Computed values

Within r2SCAN, the ZnSc6Se5 (010) surface (space group C2/m) (5.7 Å thick) is found to have a mean distance to the nearest neighbour of 2.633 Å, a distance between the film's outermost nuclei of 4.018 Å and a shortest distance between two atoms of 2.524 Å.
the MnRbFrF6 (110) surface (space group F-43m) (9.4 Å thick) was studied in HSE06, where its mean distance to the nearest neighbour equals 2.077 Å, its distance between the film's outermost nuclei equals 8.595 Å and its shortest distance between two atoms equals 1.788 Å.
the HgCdSSe (11-20) surface (space group P3m1) (10.6 Å thick) was studied in PBEsol, where its mean distance to the nearest neighbour equals 2.522 Å, its distance between the film's outermost nuclei equals 9.057 Å and its shortest distance between two atoms equals 2.435 Å.
Within r2SCAN, the SnV7 (100) surface (space group I4/mmm) (4.3 Å thick) is found to have a mean distance to the nearest neighbour of 2.306 Å, a distance between the film's outermost nuclei of 3.217 Å and a shortest distance between two atoms of 2.216 Å.
the Bi2CaO6 (11-20) surface (space group P-31m) (5.5 Å thick) was studied in HSE06, where its mean distance to the nearest neighbour equals 2.043 Å, its distance between the film's outermost nuclei equals 4.698 Å and its shortest distance between two atoms equals 1.943 Å.
Within PBEsol, a (001) surface slab of In2PdSr2 (film thickness ~11 Å, plane indexed on the ordered lattice, Sn replacing the outermost In atoms) is found to have a mean distance to the nearest neighbour of 2.954 Å, a height between the outermost atoms of 8.440 Å and a distance from a replaced site to the nearest atom of the rest of the film of 2.688 Å.
Within HSE06, the Au2ThK2Te4 (010) surface (space group C2/m) (9.1 Å thick) is found to have a mean distance to the nearest neighbour of 2.860 Å, a distance between the film's outermost nuclei of 7.779 Å and a shortest distance between two atoms of 2.589 Å.
A (10-10) surface slab of BiInO2 (film thickness ~9 Å, plane indexed on the ordered lattice, Au replacing the outermost Bi atoms) was studied in PBEsol, where its mean distance to the nearest neighbour equals 2.179 Å, its height between the outermost atoms equals 7.114 Å and its distance from a replaced site to the nearest atom of the rest of the film equals 2.038 Å.
Within r2SCAN, the Ni7Zr2 (001) surface (space group C2/m) (11.9 Å thick) is found to have a mean distance to the nearest neighbour of 2.445 Å, a distance between the film's outermost nuclei of 10.01 Å and a shortest distance between two atoms of 2.324 Å.
Within r2SCAN, the AlTa6Ti8 (10-11) surface (space group R-3) (11.8 Å thick) is found to have a mean distance to the nearest neighbour of 2.708 Å, a distance between the film's outermost nuclei of 10.82 Å and a shortest distance between two atoms of 2.624 Å.
the Au8V (110) surface (space group I4/mmm) (6.2 Å thick) was studied in r2SCAN (remark: not the ground state), where its mean distance to the nearest neighbour equals 2.834 Å, its distance between the film's outermost nuclei equals 4.061 Å and its shortest distance between two atoms equals 2.832 Å.
A sheet of WMoS3Se (space group Pmc21) (2 layers) was studied in HSE06+D3, where its mean distance to the nearest neighbour equals 2.404 Å, its height between the outermost atoms equals 9.646 Å and its mean spacing of the layers equals 6.389 Å.